Calculated properties

- amorphous TiO2 with 4.1 OH per nm², reaction O-H* + MoO2Cl2 → O-MoO2Cl* + HCl at a full inhibitor layer of trimethoxy(propyl)silane (bound by Si(nPr)(OMe)3 + H* → SiC5H13O2* + CH4O; 2.0 per nm²), 1.46 nm² cell: rev-vdW-DF2//r²SCAN+rVV10 (remark: not checked against measurements; one patch of a glass that a learned potential made) ΔE_r for non-interacting reactants going to non-interacting products -0.23 eV
- a free-standing (100) film of 10 cation layers cut from α-PbO2-type (Pbcn) SnO2, indexed on a 4.7 × 5.7 × 5.2 Å cell, bare: one-shot HSE06 on r²SCAN+rVV10 orbitals and geometries (remark: not checked against measurements) E_surf (mean of both faces) 1.80 J/m², E − E_bulk(rutile, P42/mnm) 395.9 meV per cation, total energy of the uncleaved crystal relative to that of bulk rutile (space group P42/mnm) 59.5 meV per cation
- cubic BAs (space group F-43m), interstitial Li: r²SCAN with HSE06 band edges (remark: a lower state may be missing) most positive thermodynamically stable charge state 1 e, lowest value of q among the stable charge states 0.00 e
- interstitial hydrogen in amorphous indium gallium zinc oxide (In:Ga:Zn = 1:1:2), 162-atom supercell, sample 2: HISS + transition-state theory with r²SCAN prefactors (remark: a learned potential made the glass; the activation energy is too high, to judge by measurements) log₁₀ D_eff (cm² s⁻¹) at 100 °C, accounting for trapping in charge state -1, with the Fermi level at the conduction-band minimum -22.5, log₁₀ D_eff (cm² s⁻¹) at 200 °C, accounting for trapping in charge state -1, with the Fermi level at the conduction-band minimum -18.0, log₁₀ D_eff (cm² s⁻¹) at 300 °C, accounting for trapping in charge state -1, with the Fermi level at the conduction-band minimum -15.0, log₁₀ D_eff (cm² s⁻¹) at 400 °C, accounting for trapping in charge state -1, with the Fermi level at the conduction-band minimum -12.9
- amorphous multicomponent oxide with In, Ga and Zn cations in a mole ratio of 1:3:6, Zn atom (bonded to 5 O at 1.92 to 2.47 Å), melt-quench model no. 4, without defects: HSE06 on r²SCAN geometries (remark: such values missed their lab check; a learned potential made the glass) ⁶⁷Zn NMR quadrupolar coupling parameter C_Q -20.0 MHz
- Al1 N1, interstitial Si (Si_{i}): hybrid DFT (HSE06) shortest Si–N separation, defect charge +2 1.78 Å, shortest Si–N separation, defect charge 0 1.67 Å, shortest Si–N separation, defect charge -1 1.72 Å, shortest Si–N separation, defect charge -2 1.80 Å
- bare NiSi(010), in the setting Pnma, whose b is the shortest axis, surface Ni atom (bonded to H and 4 Si; 0.2 Å above the adsorbate-free surface's top heavy atom) beside intact adsorbed SiHMe3, coverage 0.89 per nm²: PBEsol ΔSCF on r²SCAN+rVV10 geometries (remark: its lab check passed, but had no case like this; the thin slab distorts; the surface is metastable, as it has a lower form) nickel 2p3/2 core-electron binding energy shift (ΔCEBE) from the same level in the substrate -0.62 eV
- Si(CH3)2(CHCH2) adsorbed on Al-terminated θ-CuAl2(001): rev-vdW-DF2 shortest C-Al distance (adsorbate C, surface Al) 2.02 Å, shortest Si-Al distance (adsorbate Si, surface Al) 2.47 Å, C–C bond distance in the adsorbate 1.54 Å, longest C-Si bond length in the adsorbate 1.90 Å
- one additional F atom incorporated in an amorphous TiSi matrix, in one cell, at the highest saddle of the easiest endless path, with nearby atoms Ti 1.97, Si 2.22, Ti 2.33 Å away: DFT (r2SCAN) (remark: a learned potential made the glass) imaginary vibrational frequency of F in the fixed host (lowest of three modes) 173 cm⁻¹, vibrational wavenumber of F in the frozen host (intermediate of three modes) 150 1/cm, vibrational frequency ν_max of F (highest of 3 modes, fixed host) 388 1/cm
- model native oxide of Cu: Cu2O(100), bridging OH coverage 5.6 per nm², reaction C5H7O2* + H* → Hacac at a full inhibitor layer of acetylacetone (enol) (bound by Hacac + OH* → C5H7O2* + H2O; 2.8 per nm²), supercell area of 1.43 nm²: optB88-vdW//r²SCAN+rVV10 (remark: r2SCAN+rVV10 missed its lab check on layers' densities and losses) reaction energy to the adsorbed products 1.74 eV, energy of reaction to the separated products 3.06 eV, desorption energy of the gaseous by-product 1.33 eV
- gas-phase reaction SeH(OtBu) → SeH + OtBu: ωB97M(2)//PBE0-D3(BJ) (remark: not checked against measurements) reaction enthalpy for bond cleavage at 298 K 225.2 kJ/mol
- the gas-phase oxidative addition Ir(CH2CHCH2)(CO)3 + HCl → IrH(CH2CHCH2)Cl(CO)3: PW6B95-D3(BJ)//ωB97X-D3(BJ) (remark: the same calculation in ωB97M-V missed its lab check on transition metals' reaction enthalpies; the path may end in a higher isomer of the product) heat of reaction ΔH at 298 K -16.6 kJ/mol
- 2H-MoSe2 (space group P63/mmc), interstitial As (As_{i}), each chemical potential set to the energy per atom of the pure element: hybrid DFT (HSE06) (remark: a lower state may be missing; not checked against measurements) formation energy for E_F in the middle of the band gap 3.66 eV, most stable charge state with the Fermi level at midgap -1 e, charge-state +3 formation energy (E_F at the VB maximum) 3.47 eV, charge-state +2 formation energy (E_F at the VB maximum) 3.49 eV, charge-state 0 formation energy (E_F at the VB maximum) 3.92 eV, charge-state -1 formation energy (E_F at the VB maximum) 4.36 eV
- gaseous HMe-amd, name: N,N'-dimethylacetamidine: ωB97X-D3(BJ) ZPVE 3.885 eV
- (2×1)-reconstructed Si(100) carrying one F on every dimer atom, etch step (*Ge)SiF3 → *GeF + SiF2(g) (SiF2 leaving; once the site has reacted with 2 F2; Ge in place of two of the site's Si neighbours), cell area 1.18 nm²: RPBE//r²SCAN+rVV10 (remark: r2SCAN+rVV10 missed its lab check on desorption; other bonds change too) overall reaction energy to the desorbed products 2.09 eV
- β-Si3N4(0001) with 6.0 NH2 and 6.0 NH per nm², etch step (*N)2(*NH)SiCl + H2O(g) → (*N)2SiCl(OH)···*NH2 (H2O adding across the Si-N back bond (to *NH)), 1.50 nm² cell: r²SCAN+rVV10 (remark: charges from the smooth valence density) total QTAIM charge of the gas-derived atoms at the transition state -0.19 e
- polar Pca2₁ phase of Hf0.5Zr0.5O2 with 6.25 cat.% Sc and compensating vacancies on 1.56% of O sites, (111)-oriented film at +3% epitaxial strain, biaxial, one Hf15Zr15Sc2O63 special quasirandom structure, uniform switching through the t-phase: HSE06 on r²SCAN+rVV10 geometries calculated band gap (at the transition state) 5.29 eV
- shorted metal-ferroelectric-metal structure of Pca2_1 Hf0.5Zr0.5O2(001) with O-terminated RuO2(100) as top and bottom electrodes, 8 cation planes thick, ordered alloy, rutile RuO2 strained to fit the film, abrupt single-domain model, polarization counted from cubic fluorite, polarized from bottom to top, with one O moved from the film's outermost layer into the electrode at the top interface, one per 79 Å², neutral cell: PBEsol with a finer k-mesh on r²SCAN+rVV10 geometries (remark: not checked against measurements; an energy is sensitive to spin; the moved atom left the layer that it was put in; the defect is spread over several sites; an unfinished lab check has two electrodes in the wrong order; the film became distorted at an interface) total-energy change for uptake of that oxygen atom by the electrode 4.08 eV
- HF-mediated hydrolysis of the Si–Br bond on halogen-etched silicon in aqueous media (cluster model: SiH(SiH3)2–Br), with 3 extra explicit water molecules and 1 M etchant, via an associative route: r²SCAN-D4/SMD//B3LYP-D4 (remark: this method missed its lab check; the change with temperature is unreliable; rough, as its top isn't a saddle) decadic logarithm of the Eyring–Polanyi rate per bond in s⁻¹ at 80 °C with etchant at 1 mol dm⁻³ 6.7
- perovskite polymorph of BaTiO3, +2% biaxially strained (110) film, Cm structure: r²SCAN+rVV10 (remark: not checked against measurements) average distance from Ba to its bonded neighbors 2.855 Å, shortest Ba bond length 2.775 Å, effective coordination number of Ba 11.8, Δr_max(Ba) from the ideal site 0.13 Å, average distance from Ti to its bonded neighbors 1.934 Å, shortest Ti bond length 1.854 Å
- amorphous InZnO_x (In/Zn = 1/1), Zn atom (bonded to 4 O; 2.49 Å from the defect) at interstitial H (charge -1; as a hydroxyl; nearest metals Zn at 2.4 Å, Zn at 2.4 Å, Zn at 2.5 Å, In at 2.7 Å and In at 3.0 Å): HSE06 on r²SCAN geometries (remark: such values missed their lab check; a learned potential made the glass; it may ionize in a larger cell; metals trap two of the electrons, and in HSE06 such forms are almost never as stable as charge +1) ⁶⁷Zn NMR quadrupolar coupling parameter C_Q 17.9 MHz
- low-density amorphous structure of InGaZnO4 at 5.53 grams per cubic centimetre, O atom (bonded to 2 In and 1 Zn; to 2 In and 2 Zn without the defect; 2.97 Å from the defect) at interstitial H (charge +1; as a hydroxyl; nearest metals Zn at 2.6 Å, In at 2.7 Å, In at 2.8 Å, Ga at 3.2 Å and Ga at 3.2 Å): LAK on r²SCAN geometries (remark: such values missed their lab check; a learned potential made the glass; includes a lasting rearrangement of the glass) ¹⁷O NMR quadrupolar coupling parameter C_Q -4.40 MHz
- NH on hydroxylated α-cristobalite SiO2(101) with 4.9 Q3 silanols per nm², 0.61 intact molecules per nm²: r²SCAN+rVV10 (remark: at best metastable, as a reacted form is lower in r2SCAN+rVV10) E_def(surface) 0.10 eV, deformation energy of the adsorbate 0.00 eV, adsorbate-surface interaction energy E_int at the adsorbed geometry -0.46 eV, non-local dispersion part of the adsorption energy -0.06 eV, ΔZPVE upon adsorption 0.07 eV, highest harmonic wavenumber of the adsorbate 3277 1/cm
- electron-attachment-induced cleavage of vapor-phase ScCl3(CO) into neutral ScCl2(CO) and the atomic chlorine anion: PBE0-D3(BJ)//ωB97X-D3(BJ) (remark: not checked against measurements) E_th (thermochemical, 0 K) 1.09 eV